First-principles data

At the r²SCAN+rVV10 level, triclinic La6OsI10 (lanthanum osmium iodide) in P-1, no. 2 shows an elastic constant C44 of 10.1 GPa, an elastic constant C55 of 9.2 GPa, an elastic constant C66 of 8.5 GPa, an elastic constant C14 of 1.6 GPa, an elastic constant C15 of 1.7 GPa and an elastic constant C16 of -1.2 GPa.

At the r²SCAN+rVV10 level, triclinic C14H9LaN2O10 in P-1, no. 2 shows an elastic constant C45 of 4.3 GPa, an elastic constant C46 of -14.2 GPa and an elastic constant C56 of -3.9 GPa.

According to r2SCAN, monoclinic Y2GaSi (yttrium gallium silicide) in P21/m, no. 11 has an elastic constant C44 of 83.2 GPa, an elastic constant C55 of 56.3 GPa, an elastic constant C66 of 56.2 GPa, an elastic constant C15 of -6.3 GPa, an elastic constant C25 of 6.5 GPa and an elastic constant C35 of -4.6 GPa.

At the r2SCAN level, triclinic Bi6ZnO4(AsO4)4 in P1, no. 1 shows an elastic constant C24 of 4.2 GPa, an elastic constant C25 of 0.1 GPa, an elastic constant C26 of -0.6 GPa, an elastic constant C34 of 8.0 GPa, an elastic constant C35 of -6.4 GPa and an elastic constant C36 of 9.1 GPa.